Q: What does mBEEF give for ordered MgTe₀.₂₅Se₀.₇₅ [Pm3̄m, no. 221] (-1% biaxial strain in the (111) plane)?
A: The strain energy per atom is 2.021 meV/atom and the mean in-plane stress σ∥ (positive = tensile) is -1.426 GPa.

Task: estimate the rVV10 result for Al₄Se₃SH₄ [P1, no. 1] (remark: doubtful).
Answer: conduction-band effective mass 0.75 m₀

Task: estimate the HSE06 result for the Mg-Pd-Al compound Mg₅PdAl [P4/mmm, no. 123] (on the lattice of Mg5PdIn).
Answer: DOS within ~0.2 eV of EF 0.307 states/eV per atom

Task: estimate the HSE06 result for CuAu-ordered GaAlN2 [P-4m2] (at 3 GPa).
Answer: computed VBM–CBM gap 4.29 eV